DFT results

Calculations on rhombohedral Cr2Hf2N5V [No. 160] with GGA-PBEsol (remark: doubtful) yield a ΔH_f of -1.23 eV per atom.
Calculations on orthorhombic AlAs2Ti5Zr [No. 38] (in the Hf5ZrAlAs2 lattice) with r²SCAN yield a near-Fermi-level density of states (DOS, window half-width ≈ 0.2 eV) of 0.477 states/eV per atom.
With r²SCAN, we obtain for cubic MnTe2 [No. 227] a near-Fermi-level density of states (DOS, window half-width ≈ 0.4 eV) of 0.400 states/eV per atom and a largest atomic spin magnetic moment of 3.623 μ_B. Experiment gives MnTe2 (pyrite, Pa-3) an ordered moment of 5 μB (for Mn).
With PET-MAD-S 1.6 (machine-learned potential), we obtain for monoclinic Cl4FrK2Rb [No. 10] a lowest Γ-point phonon frequency excluding acoustic modes (imaginary reported as negative) of 39.60 cm^-1.